Calculated properties

## amorphous HfO2 with 6.7 F per nm², reaction MoCl5 → MoCl4* + Cl*, 1.19 nm² cell, gas at 10 Pa
transition-state theory on r2SCAN+rVV10 results
remark: this method missed its lab check on sticking probabilities; a lower path may exist; one patch of a glass that a learned potential made; the slab has a lower form
activation energy for reaction out of the adsorbed state from the Arrhenius equation at 250 °C: 0.06 eV
log10 of the pre-exponential factor for the reaction from the adsorbed state in s⁻¹ at 250 °C: 12.2
lg(k/s⁻¹) for the reaction starting from the adsorbed state, 250 °C: 11.6
log10(k_−1/s⁻¹) for the reverse step at 250 °C: 7.1
log10 of the gross forward rate per site in s⁻¹ at 250 °C, not corrected for the reverse reaction: 4.1

## TiN(111) capped by 1 ML O in the next-layer N positions, with one in three O bearing H, reaction Ru(cymene)(chd) → Ru(cymene)* + chd (with further changes of bonds; Ru(cymene)(chd) = (1,3-cyclohexadiene)(p-cymene)ruthenium), 0.93 nm² surface unit cell, gas-phase pressure of 10 Pa
transition-state theory on optB88-vdW//r2SCAN+rVV10 results
remark: not checked against measurements; other bonds change too; with estimated vibrations
activation energy from the local Arrhenius slope for gaseous product desorption at 250 °C: 0.70 eV
log10 k in s⁻¹ for the product desorption step at 250 °C: 6.6

## α-cristobalite SiO2(101) with 4.9 NH2 per nm², reaction N-H* + HfCp(NMe2)3 → N-Hf(C5H5)(NMe2)2* + HNMe2 (HfCp(NMe2)3 = (cyclopentadienyl)tris(dimethylamido)hafnium), 1.63 nm² cell, gas at 10 Pa
transition-state theory on ωB97M-V//r2SCAN+rVV10 results
remark: r2SCAN+rVV10 missed its lab check on sticking probabilities; the slab has a lower form; the surface is metastable, as it has a lower form
log10 of the net turnover frequency in s⁻¹ at 150 °C, neglecting competing reactions: 0.2
log10 of the net turnover frequency in s⁻¹ at 250 °C, neglecting competing reactions: -0.7
log10 of the net turnover frequency in s⁻¹ at 350 °C, neglecting competing reactions: -1.2
log10 of the net turnover frequency in s⁻¹ at 450 °C, neglecting competing reactions: -1.6

## clean (110) facet of W, reaction C5H14NSi* → CH2* + C4H12NSi* at a full inhibitor layer of (dimethylamino)trimethylsilane (bound by SiMe3(NMe2) → SiC5H14N* + ½ H2; 2.0 per nm²), 1.48 nm² surface unit cell
r2SCAN+rVV10 results
remark: this method missed its lab check on layers' densities and losses
activation energy barrier: 0.15 eV

## clean (111) facet of Cu, reaction Ru(tmm)(CO)3 → Ru(CO)3* + tmm* (Ru(tmm)(CO)3 = tricarbonyl(trimethylenemethane)ruthenium) at a full inhibitor layer of isopropanol (bound by iPrOH → C3H7O* + ½ H2; 3.4 per nm²), less one molecule per cell,, 1.48 nm² surface unit cell
optB88-vdW//r2SCAN+rVV10 results
remark: not checked against measurements; from a constrained structure, not a true saddle; the inhibitors move aside, over an unknown barrier; the top may be a constrained point on the way into the layer
saddle-point energy relative to the isolated reactants: -0.19 eV
ΔETS, inhibited minus uninhibited surface, each at its best site: -0.08 eV

## clean (0001) facet of Ru, reaction C3H7O* + H2O → iPrOH + OH* at a full inhibitor layer of isopropanol (bound by iPrOH → C3H7O* + ½ H2; 3.8 per nm²), 1.57 nm² surface unit cell
optB88-vdW//r2SCAN+rVV10 results
remark: r2SCAN+rVV10 missed its lab check on layers' densities and losses; a lower path may exist; a structure isn't fully relaxed
saddle-point energy relative to the isolated reactants: 0.12 eV

## clean (111) facet of Pt, reaction [C2H3O2]* + Hf(NMe2)4 → NMe2* + [C2H3O2]Hf(NMe2)3* (Hf(NMe2)4 = tetrakis(dimethylamido)hafnium) at a full inhibitor layer of acetic acid (bound by AcOH → C2H3O2* + ½ H2; 7.2 per nm²), less one molecule per cell,, 1.67 nm² surface unit cell, gas-phase pressure of 10 Pa
transition-state theory on rev-vdW-DF2//r2SCAN+rVV10 results
remark: not checked against measurements; from a constrained structure, not a true saddle; the final products' energy is unknown; with estimated vibrations
log10 of the net turnover frequency in s⁻¹ at 150 °C, neglecting competing reactions: -37.2
log10 of the net turnover frequency in s⁻¹ at 250 °C, neglecting competing reactions: -31.3
log10 of the net turnover frequency in s⁻¹ at 350 °C, neglecting competing reactions: -27.2